hexagonal Ta5Si3 in P63/mcm; r2SCAN meta-GGA; density: 12.92 g cm⁻³; energy relative to competing phases: 122 meV/atom; cohesive energy E_c: 7.23 eV atom⁻¹; density of states at the Fermi level: 0.64 per eV per atom [lab value: density 13060 kg/m³, or 13.06 g/cm³ (hexagonal)]
NdCd6 in No. 123; the free ion's multiplets; theoretical free-ion effective moment per f ion at 300 K: 3.7 μ_B
Lu3Mn3Ga2Si in No. 189; r2SCAN meta-GGA; theoretical electronic band gap: 0.00 eV
Cu2ZnSiTe2S2 in No. 1; r2SCAN meta-GGA; net magnetic moment μ: 0.00 μB per atom
γ-TiAl in No. 123; G0W0 from r²SCAN; hot-electron lifetime at 2 eV (G0W0): 4.0 fs; electron IMFP at 2 eV (G0W0): 1.6 nm; electron IMFP at 5 eV (G0W0): 0.7 nm; inelastic lifetime τ of 2 eV holes in the G0W0 approximation: 4.3 fs; inelastic scattering length of holes at 2 eV in the G0W0 approximation: 2.06 nm
ordered Sn0.5Ge0.25Si0.25 in No. 122; r2SCAN meta-GGA; density: 5.02 g cm⁻³; energy relative to competing phases: 91 meV/atom; cohesive energy E_c: 3.68 eV atom⁻¹
Sn5Se7 in No. 12; Boltzmann equation in r²SCAN; off-diagonal fraction κ_OD/κ_L at 300 K (BTE, r2SCAN): 17.92 %; mode-averaged phonon linewidth normalized by frequency at 300 K with the r2SCAN meta-GGA: 4.3 %
MgFeCr4O8 in F-43m; r2SCAN meta-GGA; I_IR of the most intense line: 2964 km/mol per formula unit; total integrated infrared absorption intensity per unit volume: 80.88 km/mol per Å³; fraction of the total IR intensity in the strongest line: 25 %; highest zone-centre vibrational wavenumber excluding the longitudinal-optical (LO) shift: 670 cm-1